First-principles data

## La1 O8 V2 Y1 [#119]
r2SCAN meta-GGA results
net moment: 0.00 μB per atom